Calculated properties

| compound | symmetry | case | method | calculated band gap [eV] |
|---|---|---|---|---|
| VGeO<sub>4</sub> | I4<sub>1</sub>md | - | optB88-vdW+U | 1.58 |
| PtNi<sub>5</sub> (10-10) surface | P-3m1 | 6.6 Å thick layer | hybrid DFT (HSE06) | 0.00 |
| RhSn2 | - | (101) film, about 11 Å thick, with Pb for the outermost Sn | HSEsol | 0.00 |
| PtAl<sub>4</sub>Ge (101) surface | P4/mmm | 13.8 Å thick layer | r²SCAN+SOC | 0.00 |
| LaRhNiSnAs (101) surface | P4/nmm | 11.9 Å thick layer | hybrid DFT (HSE06) | 0.00 |
| Ca5Au4In | P4/mmm | - | hybrid DFT (HSE06) | 0.00 |
| Ta5W4Cu | P4/mmm | (110) surface, 6.8 Å film | DFT (r2SCAN) | 0.00 |
| Pt<sub>2</sub>Pd<sub>7</sub> (10-10) surface | P-62m | 6.6 Å thick layer | DFT (r2SCAN) | 0.00 |